Simulation summary

r2SCAN+rVV10 predicts that an Al(111) (Fm$\bar{3}$m)/Pr$_2$O$_3$(0001) (P$\bar{3}$m1) junction (remark: this method failed a lab check: work of separation) has a W$_{sep}$ of 1.06 J m⁻².